Calculated properties

## N vacancy near the SiO2/Si3N4 interface, 5.0 Å into the amorphous Si3N4 from interface 2, at a site bonded to 3 Si
HISS results
remark: one site in one model; the same calculation in HSE06 missed its lab check
transition level above valence band of amorphous Si3N4 (+1/-1): 1.98 eV